DFT results

With RPBE//rev-vdW-DF2, we obtain for the reaction HCOOH* → HCOO* + H* on Mo(321) precovered with 10.8 F per nm² (1.11 nm² cell) (remark: not checked against measurements) a reaction energy E_rxn, non-interacting separate adsorbates of -0.25 eV.

With rev-vdW-DF2, we obtain for a CH3CH2CH2C surface species on tetragonal MoSi2(110) with Mo and Si in the outermost layer a q_Bader(ads) of -1.70 e, a work function change upon adsorption at one adsorbate per 1.25 nm² of -0.42 eV and a highest harmonic vibrational frequency of the adsorbate of 3019 1/cm.

With HSE, we obtain for the (H_i + La_Hf) complex in ordered Hf0.5Zr0.5O2 (Pc, No. 7) (polar orthorhombic phase, Hf and Zr in alternate (001) planes, charge -1, spin 1/2, about C1 symmetry, nucleus: O with 1 H at 1.02 Å, 1 Hf at 2.09 Å, 1 Zr at 2.22 Å and 1 La at 2.48 Å, 3.51 Å from the atom with the most spin) (remark: this charge is never the stable one) a ¹⁷O HFC principal value Aii (lowest in magnitude) of -63.2 MHz, an intermediate-magnitude principal value of the ¹⁷O hyperfine tensor of -63.2 MHz, a principal component of A(¹⁷O) with the largest absolute value of -97.9 MHz and a core-polarization contribution to the ¹⁷O isotropic hyperfine coupling constant of 8.59 MHz.

With r2SCAN+rVV10, we obtain for the reaction P=O + H2 → P(H)-OH of one molecule with one P=O bond in BPSG with an atomic ratio B:P:Si = 3:2:14 (modeled as Si28B6P4O75) (site-averaged over 3 representative bonds) (remark: this method missed its lab check on reaction energies; the glass is a bond-switching model) an E(product) − E(empty glass) − E(free molecule) of 0.67 eV.

Calculations on a Ga atom (bonded to 5 O; 3.86 Å from the defect) at an O vacancy with two H 2.2 and 4.7 Å away (charge +2; as one H on metal and a hydroxyl; the missing O was bonded to 2 In, 1 Ga and 1 Zn; the metals nearest to the vacant site are Zn at 2.0 Å, Ga at 2.1 Å, In at 2.5 Å, In at 2.9 Å and Ga at 3.2 Å) in a-In–Ga–Zn–O with cation ratio In:Ga:Zn = 1:2:1 with HSE06 on r2SCAN geometries (remark: such values missed their lab check; a learned potential made the glass) yield a ⁷¹Ga QCC (C_Q) of -12.6 MHz.

Calculations on an In atom (in C4H10InO3; bonded to O and C, and to 2 O of the surface) of the adsorbed product of the step O-InEt2* + O3 → O-InEt(OOOEt)* (earlier: InEt3 binds at O-H and loses Et as C2H6) on α-cristobalite SiO2(101) with 4.9 single silanols per nm² (coverage 0.61 per nm²) with r2SCAN on r2SCAN+rVV10 geometries (remark: the product may have lower forms) yield an In Bader charge (ground state) of 1.62 e, a Q_Bader of In (final state, incl. core-hole charge) of 2.04 e and a core-hole-induced increase in the adsorbate's Bader electron count (overestimates CT) of 0.19.

With r²SCAN, we obtain for Si3Ge (P-4m2) with In on 0.521% of the Si sites (1.9×10²⁰ cm⁻³) (ordered alloy, periodic array of neutral dopants, site beside 2 Si and 2 Ge, at the undoped r2SCAN lattice, site symmetry mm2, no spin-orbit coupling) (remark: not checked against measurements; another form is close in energy, and other methods may prefer it) a number of free holes per dopant atom of 1.

With GGA-PBEsol, we obtain for a single Au adatom on TiN(111), with a full layer of F in the places of the next N (unreacted with the surface) (remark: the same calculation in r2SCAN+rVV10 missed its lab check; the intact adatom is only metastable; an idealized termination) an E_bind vs. free atom (> 0 if bound) of 0.33 eV.